First-principles data

| Compound | Symmetry | Case | Functional | Computed energy band gap [eV] |
|---|---|---|---|---|
| OsLaRb$_2$O$_6$ | Fm$\bar{3}$m | (110) face, 12.1 Å film | HSE06 | 0.0 |